| Formula | Case | Functional | Remark | Result |
|---|---|---|---|---|
| fluorinated m-HfO$_2$($\bar{1}$11) slab with F coverage of 18.3 nm⁻² | one impact of a neutral 25 eV Br atom, incidence along the surface normal, impact parameter 1.14 Å with respect to F at height 1.0 Å and 1.30 Å with respect to Hf at depth 0.5 Å, surface temperature 0 K, depth counted downward from the top host atom | r²SCAN molecular dynamics | one trajectory, not a mean | distance from the projectile to its nearest atom (at 1.2 fs) 3.43 Å; distance from the projectile to its nearest atom (at 9.3 fs) 2.84 Å; distance from the projectile to its nearest atom (at 17.4 fs) 2.28 Å; distance from the projectile to its nearest atom (at 25.6 fs) 1.84 Å; distance from the projectile to its nearest atom (at 34.7 fs) 1.83 Å; distance from the projectile to its nearest atom (at 45.1 fs) 2.08 Å |
| amorphous SiO2 with 1.4 free OH per nm² | one impact of a neutral 50 eV Ar atom, incident along the normal, aimed at a point 0.1 Å from the highest Si atom, on a line that passes 1.28 Å from O at the top and 1.96 Å from H 0.1 Å above the top, slab at 0 K, depths below the host's highest atom, negative above it | r²SCAN molecular dynamics | one trajectory, not a mean; a learned potential made the glass | distance from the projectile to its nearest atom (at 32.6 fs) 2.01 Å; distance from the projectile to its nearest atom (at 49.2 fs) 2.51 Å; distance from the projectile to its nearest atom (at 64.8 fs) 3.08 Å; distance from the projectile to its nearest atom (at 79.8 fs) 3.43 Å |